the homogeneous gas reaction WOCl$_4$ + BH$_3$ → WH(BH$_2$O)Cl$_4$ (addition route) was studied in PBE0-D3(BJ)//ωB97X-D3(BJ) (remark: not checked against measurements; a species has a lower, rearranged form), where its reaction enthalpy at 298 K equals -35.5 kJ/mol.
Within r²SCAN-D4//ωB97X-D3(BJ), gaseous Ni(EtCp) (name: (ethylcyclopentadienyl)nickel) (remark: not checked against measurements; a ground state's spin is unsure) is found to have an adiabatic electron affinity of 0.87 eV and an anion vertical detachment energy of 1.14 eV.
an O vacancy with added H near the interface of amorphous HfO2 on amorphous InGaZn4O7 (2.7 Å into the amorphous InGaZn4O7 from interface 1) was studied in TASK (remark: one site in one model; shallow levels aren't counted; the passivant doesn't stay bonded at the defect; includes a wider rearrangement of the stack), where its stable charge with the Fermi level at the VBM of amorphous InGaZn4O7 equals 3 e and its stable charge with the Fermi level at the CBM of amorphous InGaZn4O7 equals 1 e.
Within r²SCAN, a freestanding 0.75 nm thick membrane with (101) surface orientation, made of copper dialuminide (space group I4/mcm) (12 atomic layers thick, terminated on each side by Al 0.34 Å above the next Cu plane before relaxation, current in the [010] direction at 300 K) (remark: not checked against measurements) is found to have a ballistic conductance per width of 6.49 G₀/nm, a ballistic conductance per cross-sectional area of 0.672 ×10¹⁵ S/m², a ratio to the bulk's ballistic conductance per area of 0.724 and a ratio to the bulk's conductivity (at the same constant relaxation time) of 0.486.
CH$_3$CH(CH$_2$)NC(CH$_3$)NC(CH$_2$)CH$_2$* → CH$_3$C(N)NC(CH$_2$)CH$_2$* + CH$_3$CHCH$_2$* on Cu(111) was studied in harmonic transition-state theory on rev-vdW-DF2 (remark: this method missed its lab check on barriers), where its log10 of the forward rate constant in s⁻¹ (200 °C) equals 0.4, its log10 of the forward rate constant in s⁻¹ (300 °C) equals 2.8, its log10 of the forward rate constant in s⁻¹ (400 °C) equals 4.4 and its log10 of the backward rate constant in s⁻¹ (300 °C, per site at unit coverages) equals 5.0.
Within HSE06 ΔSCF on r²SCAN geometries, a complex of a Sn substitutional and F in an interstitial position (Sn$_{Ge}$–F$_{i}$) in diamond-cubic germanium (at the measured lattice, charge -1, atom: Sn with 1 F at 2.33 Å and 4 Ge at 2.58 to 2.62 Å, part of the defect) (remark: such values missed their lab check, which had only other elements; one k-point can split like atoms by about 0.3 eV) is found to have a core-level Sn 3d binding-energy shift (relative to Sn on Ge's site at charge 0) of -0.34 eV.
the transfer of SiCl$_2$ from adsorbed cyclo[C(CH$_2$CH$_3$)(SiCl$_2$)CHCHCHCH] to the Ni-terminated δ-Ni$_2$Si(100) surface (axes b < a < c) to leave adsorbed ethylcyclopentadienyl was studied in RPBE//rev-vdW-DF2, where its activation barrier from the adsorbed reactant equals 0.98 eV.
Within r²SCAN on r²SCAN+rVV10 geometries, a surface Ti atom (bonded to 5 N, and to N of the adsorbate; 0.1 Å below the adsorbate-free surface's top heavy atom) beside intact adsorbed trimethyl(pyrrolidino)silane on clean (100)-oriented TiN surface (coverage 0.86 × 10¹⁴ cm⁻²) is found to have a Bader charge of Ti (ground state) of 1.85 e and a Bader charge of Ti (with the core hole, counting its charge) of 1.47 e.
The reaction As-As + H2O → As-OH + H-As of one molecule with one As-As bond in amorphous As2Se3 (at one 2.57 Å bond picked as typical, with the attacked As bonded to 2 Se and 1 As, and the leaving As to 2 Se and 1 As at angles of 96° and 97° to the bond) was studied in PBE0-D3(BJ) on r²SCAN+rVV10 geometries (remark: not checked against measurements; a learned potential made the glass), where its energy of the molecule beside the bond before it reacts (relative to the free gas and the empty glass) equals -0.27 eV.
Within rev-vdW-DF2 on r²SCAN+rVV10 geometries, the reaction P-O + H2 → P-H + H-O of one molecule with one P-O bond in BPSG with an atomic ratio B:P:Si = 3:2:14 (modeled as Si$_{28}$B$_6$P$_4$O$_{75}$) (attack on P with 4 O ligands, at one bond of length 1.56 Å selected for a low TS, leaving O attached to 1 P and 1 Si at 152° relative to the bond) (remark: the same calculation in r2SCAN+rVV10 missed its lab check on reaction energies; the glass is a bond-switching model; other bonds change too) is found to have a reaction energy (from the free gas and the empty glass, negative if favourable) of 0.49 eV.
A Br atom (in Br3Hf; bonded to Hf; accepting an H bond from O; Br-Hf 2.56 Å; one of 2 alike) of the adsorbed product of the step O-H* + HfBr4 → O-HfBr3* + HBr on hydroxylated α-Al2O3(0001), with 15.3 bridging OH per nm² (coverage 0.73 per nm²) was studied in PBEsol ΔSCF on r²SCAN+rVV10 geometries (remark: its lab check passed, but had no case like this; the product may have lower forms), where its core-level Br 3d5/2 binding energy (from the vacuum level of the adsorbate-free surface, calibrated to one measured line) equals 73.10 eV.
Within HSE06, an adatom of Br on free-standing monolayer h-BN (remark: such values missed their lab check) is found to have a transition level above valence band (+1/0) of -0.36 eV, a transition level relative to the vacuum level (+1/0) of -6.93 eV, a transition level above valence band (0/-1) of 2.58 eV and a transition level relative to the vacuum level (0/-1) of -3.99 eV.
Within ωB97X-D3(BJ), an intermediate complex in the ligand exchange Ta(CH$_3$O)$_5$ + AlH$_3$ → TaH(CH$_3$O)$_4$ + AlH$_2$(CH$_3$O) in the gas phase (singlet, both breaking and forming bonds present) is found to have a Ta-O distance (bond that the reaction breaks) of 2.15 Å, a Ta-O Mayer bond order (bond that the reaction breaks) of 0.47, a Al-H distance (bond that the reaction breaks) of 1.69 Å, a Al-H Mayer bond order (bond that the reaction breaks) of 0.56, a Ta-H distance (bond that the reaction forms) of 2.03 Å and a Ta-H Mayer bond order (bond that the reaction forms) of 0.40.
the transition state of the gas-phase reaction HfCpCl3 + SiF(OSiH3)3 → HfCl3F + Si(OSiH3)3(cyclo[CHCHCHCHCH]) (singlet path; second reactant: a molecular model of a fluoride; surface modeled: silica) was studied in ωB97X-D3(BJ), where its Hf-C distance (breaking bond) equals 2.47 Å, its Hf-C Mayer bond order (breaking bond) equals 1.01, its Si-F distance (breaking bond) equals 1.80 Å, its Si-F Mayer bond order (breaking bond) equals 0.58, its Hf-F distance (forming bond) equals 2.11 Å and its Hf-F Mayer bond order (forming bond) equals 0.41.
gaseous ReO2Br (name: bromodioxorhenium) was studied in ωB97M-V without VV10//ωB97X-D3(BJ), where its dipole moment equals 2.40 D.
Within HSE06, a vacant O site with NH introduced, located close to where amorphous SiO$_2$ meets amorphous InGaZnO$_4$ in model 2 (2.3 Å from interface 1 on the amorphous InGaZnO$_4$ side) (remark: one site in one model; the passivant doesn't stay bonded at the defect; includes a wider rearrangement of the stack; an unsure charge correction; this method missed its lab check) is found to have a transition level above valence band of amorphous InGaZnO4 (+4/+3) of 1.05 eV and a transition level above valence band of amorphous InGaZnO4 (+3/+2) of 1.54 eV.
Within transition-state theory on CCSD(T)//PBE0-D3(BJ), the gas-phase reaction SbH2(OEt) → SbH2(OH) + C2H4 (remark: not checked against measurements) is found to have a log10 of the high-pressure rate constant in s⁻¹ (200 °C) of -15.1, a log10 of the high-pressure rate constant in s⁻¹ (300 °C) of -10.0 and a log10 of the high-pressure rate constant in s⁻¹ (400 °C) of -6.4.
A substitutional C impurity at the B site (C$_{B}$) in cubic boron arsenide (space group F$\bar{4}$3m) (q = +1, no scattering by free electrons or holes) was studied in HSE06 (partly with r²SCAN force constants) + T-matrix and Boltzmann transport (remark: the same calculation in r2SCAN missed its lab check on dopants that give free carriers), where its lattice thermal conductivity at 300 K (1e17 defects/cm³) equals 1620 W/(m K), its lattice thermal conductivity at 300 K (1e18 defects/cm³) equals 1600 W/(m K), its lattice thermal conductivity at 300 K (1e19 defects/cm³) equals 1430 W/(m K), its lattice thermal conductivity at 300 K (1e20 defects/cm³) equals 760 W/(m K) and its lattice thermal conductivity at 300 K (1e21 defects/cm³) equals 239 W/(m K).
Within transition-state theory on optB88-vdW//r²SCAN+rVV10 (no better than guessing on published processes), the initial uptake of tricarbonyl(trimethylenemethane)ruthenium after the inhibitor butylphosphonic acid (100 Pa; a layer with a one-molecule gap in each cell wherever it stays) on clean Ru(0001) vs. hydroxylated m-ZrO$_2$($\bar{1}$11) with 4.5 bridging OH/nm² (partial pressure of the precursor: 10 Pa) (remark: r2SCAN+rVV10 missed its lab check on sticking probabilities; first steps on ideal surfaces, not a film's selectivity; this approach missed its lab check on selectivity; uptake on Ru(0001) is rough; uptake on ZrO2 is rough) is found to have a log10 of the uptake rate on Ru(0001) over that on ZrO2 (150 °C) of -1.5 and a log10 of the uptake rate on Ru(0001) over that on ZrO2 (250 °C) of -1.4.
the electron-induced dipolar dissociation of gaseous CF$_3$CF$_2$CHF$_2$ into F⁻ and CHF$_2$CFCF$_3$⁺ (parent molecule: 1,1,1,2,2,3,3-heptafluoropropane) was studied in r²SCAN-D4//ωB97X-D3(BJ) (remark: not checked against measurements), where its thermochemical threshold energy at 0 K equals 11.31 eV.
the reaction Ru(CH2CHCHCH2)(PhEt)* → Ru(CH2CHCHCH)(PhEt)* + H* on Ru(0001) precovered with 10.1 H per nm² (1.59 nm² cell, PhEt: ethylbenzene) was studied in harmonic transition-state theory on RPBE//rev-vdW-DF2 (remark: the barrier may be far too high, as the path may not begin at the reactant's lowest pose; the search may have missed a lower arrangement of the layer; may be too fast, as any rise to the separated fragments isn't counted), where its log10 of the forward rate constant in s⁻¹ (200 °C) equals 1.0, its log10 of the forward rate constant in s⁻¹ (300 °C) equals 3.1, its log10 of the forward rate constant in s⁻¹ (400 °C) equals 4.5 and its log10 of the reaction probability per collision from the gas (300 °C, if the layer doesn't block it) equals -15.5.
Within r²SCAN with semicore states, a Zn atom (bonded to 4 O at 1.93 to 2.17 Å) in amorphous Ga-Zn-O with Ga:Zn = 1:2 (quenched sample no. 1, free of defects) (remark: such values missed their lab check; a learned potential made the glass) is found to have a quadrupole coupling C_Q of ⁶⁷Zn of 38.0 MHz.
Within r²SCAN ΔSCF on r²SCAN+rVV10 geometries, a surface In atom (bonded to 5 O, and to O of the adsorbate; 1.7 Å below the adsorbate-free surface's top heavy atom; one of 3 alike) beside the adsorbed product of the step OH* + MeSO3H → O3SMe* + H2O on (111) facet of In$_2$O$_3$ in the bixbyite structure, hydroxylated to 3.4 bridging OH per nm² (coverage 0.56 × 10¹⁴ cm⁻²) (remark: its lab check passed, but had no case like this; its calibration, in a metal, may not carry over; the product may have lower forms) is found to have a core-level In 3d5/2 binding energy (from the vacuum level of the adsorbate-free surface, calibrated to one measured line) of 448.62 eV.
Within r²SCAN-D4/SMD//B3LYP-D4, Si–Si bond scission in Si(SiH$_3$)$_2$(OH)-SiH$_3$ (Si cluster model) by aqueous F⁻ in the presence of NH$_4$⁺ (1 M pre-complexed etchant, +3 explicit H2O, associative route) (remark: this method missed its lab check; in ωB97M-V/SMD it lies below a neighboring minimum, so is no barrier from that side) is found to have a Gibbs energy of the second transition state relative to the separated reactants (Si-Si breaks, 25 °C) of 69.9 kJ/mol and a Gibbs energy of the third transition state relative to the separated reactants (H transfer, 25 °C) of 54.9 kJ/mol.
Within a mean-field microkinetic model on rev-vdW-DF2 (worse than guessing on published processes), Ir deposited on Ir(111) by thermal ALD with the (MeCp)Ir(COD) → O$_2$ → NH$_3$ pulsing sequence (doses: 10 Pa for 2 s then 100 Pa for 10 s then 100 Pa for 10 s, with 5 s purges, cod: 1,5-cyclooctadiene) (remark: this model missed its lab check; the model has no sink for the precursor's carbon, so any that stays limits growth; no growth of Ir, with solid C favoured; that may be false, as this functional puts deposition too far uphill) is found to have a net Ir growth per cycle (100 °C) of 0.00 atoms/nm² and a net Ir growth per cycle (200 °C) of 0.00 atoms/nm².
Within ωB97M-V/SMD//B3LYP-D4, the splitting of the Si–Si bond of the SiGe model cluster SiH(GeH$_3$)$_2$-SiH$_3$ on reaction with the F⁻ anion under aqueous conditions (plus 3 explicit H2O, etchant conc. 1 M, proceeding associatively) (remark: this method missed its lab check; the vibrations don't confirm a saddle) is found to have an electronic energy of the first transition state relative to the separated reactants (Si-F forms) of -10.2 kJ/mol.
Be17 Zr2 (space group R$\bar{3}$m) (crystal structure from r2SCAN) was studied in HSE06, where its mean Fermi velocity equals 7.26 ×10⁵ m/s.
an adatom of I on free-standing monolayer 2H-WS2 was studied in rev-vdW-DF2, where its most stable charge with Fermi level in mid gap equals 0.00 e.
Within transition-state theory on optB88-vdW//r²SCAN+rVV10, the reaction C7H5O* + H2 → benzaldehyde + H* at a full inhibitor layer of benzaldehyde (bound by benzaldehyde → C7H5O* + ½ H2; 2.0 per nm²) on clean Mo(110) (cell footprint 1.54 nm², gas pressure set to 10 Pa) (remark: r2SCAN+rVV10 missed its lab check on layers' densities and losses; a barrierless path may exist; the saddle covers only part of the step; the saddle may be that of another motion; the top comes before the co-reactant splits) is found to have a Arrhenius activation energy of the reaction from the adsorbed state (250 °C) of 0.17 eV, a log10 of the rate constant of the reaction from the adsorbed state in s⁻¹ (250 °C) of 12.6, a log10 of the reverse rate constant in s⁻¹ (250 °C) of 6.9 and a log10 of the reaction probability per collision (250 °C) of -21.5.
The reaction aniline → NHPh* + H* (by N-H scission) on bare WC(0001), ending in W (0.88 nm² cell) was studied in rev-vdW-DF2//r²SCAN+rVV10 (remark: not checked against measurements), where its reaction energy (from the separated reactants to the adsorbed products) equals -3.25 eV.
polar orthorhombic (Pca21) ZrO2 with Sc on 6.25% of the cation sites and compensating vacancies on 1.56% of the O sites ((001) film at +2% biaxial strain, one quasi-random Zr30Sc2O63 cell, single domain, axis 1 the long one and 3 along the polarization as counted from fluorite) was studied in r²SCAN+rVV10, where its clamped-ion piezoelectric constant e33 equals 0.57 C/m², its internal-strain part of the piezoelectric constant e33 equals -2.62 C/m² and its clamped-ion elastic constant C33 equals 402 GPa.
Within RPBE, TiNi2Cu (space group Pmmn) (with the a axis shorter than b) (remark: not checked against measurements) is found to have an electron-phonon coupling constant λ of 0.227, a transport electron-phonon coupling constant λ_tr (along a) of 0.216, a transport electron-phonon coupling constant λ_tr (along b) of 0.223, a transport electron-phonon coupling constant λ_tr (along c) of 0.242 and a logarithmic average phonon energy ω_log of 19.6 meV.